According to vdW-DF2, the neutral La vacancy (site 2 of 3) in As4BiLa5 (R-3m) (40-atom cell) has a DOS near E_F (about ±0.4 eV) of 0.379 states/eV per atom.